EuPdPtAs2 in P4/nmm | SevenNet-0 (machine-learned potential) | lowest optical phonon at the zone centre (negative if imaginary): -50.63 cm⁻¹
Co2PtNiGe8 in C2/m | PET-OMat-S (machine-learned potential) | lowest optical phonon at the zone centre (negative if imaginary): 61.39 cm⁻¹
ordered Sn0.1Ge0.9 in #44 | PET-MAD-S 1.6 (machine-learned potential) | lowest optical phonon at the zone centre (negative if imaginary): 54.65 cm⁻¹
Ca2BiCl in P3m1 | DFT-PBEsol | lowest optical phonon at the zone centre (negative if imaginary): 68.29 cm⁻¹